Calculated properties

Q: What does DFT-PBEsol give for LaPd4Zn in Cmmm?
A: The bulk modulus is 138 GPa.

Q: What does SevenNet-0 (machine-learned potential) give for Pb2CdSnTe4 in P2/m?
A: The bulk modulus is 38 GPa.

Task: estimate the DFT-PBEsol result for BaSrMg2SeS3 in Pmm2.
Answer: bulk modulus 52 GPa

Q: What does PET-OMat-S (machine-learned potential) give for Ag2LiSb in P63/mmc?
A: The bulk modulus is 50 GPa.

Q: What does DFT-HSE06 give for HfZr4Au in P4/mmm?
A: The bulk modulus is 106 GPa.

Q: What does DFT-PBEsol give for Ni2TaPO7 in Cm (remark: not the ground state)?
A: The bulk modulus is 128 GPa.

Q: What does DFT-PBEsol give for LaPt2Al2 in I4/mmm?
A: The bulk modulus is 126 GPa.

Q: What does DFT-PBEsol give for Fr2AgYBr2Cl4 in I4/mmm?
A: The bulk modulus is 28 GPa.

Task: estimate the PET-OMat-S (machine-learned potential) result for Al5N2P3 in R3m.
Answer: bulk modulus 100 GPa

Q: What does DFT-PBEsol give for YZr5Al4 in P4/mmm?
A: The bulk modulus is 95 GPa.

Q: What does SevenNet-l3i5 (machine-learned potential) give for RuCu in Amm2?
A: The bulk modulus is 205 GPa.

Q: What does MACE-MPA-0 (machine-learned potential) give for HfSn3S5Se3 in R3m?
A: The bulk modulus is 33 GPa.